Calculated properties

Compound  Symmetry  Theory  Volume per atom [Å³/atom]
Sr2RhPdAl6  R-3m  r2SCAN  21.5
Zr4FePt  I422  r2SCAN  19.9
SrAgGe2O6  C2/c  r2SCAN  15.3
Cu2AuZn  Pmm2  r2SCAN  13.6
Zn2RhF8  C2/m  r2SCAN  12.0
Y6TeSe3S2  C2/m  r2SCAN  23.9
C10H9N3O3  P-1  r²SCAN+rVV10  8.8
Ca2Cu3P4  Ibam  r2SCAN  16.7